DFT results

formula	method	remark	result
monoclinic Ni3Sn4(001) with a fcc platinum(100) overlayer, lattice match 4	r2SCAN+rVV10	-	W_sep 3.62 J/m²; shortest nearest-neighbor distance across the interface 2.44 Å; Φ(Pt) − Φ(Ni3Sn4) 1.44 eV
Pt3Hf deposited on a-Al2O3	r2SCAN	a learned potential made the glass	work function of the metal surface exposed by separating the interface 4.56 eV; work of adhesion W_ad for rigid separation 1.70 J/m²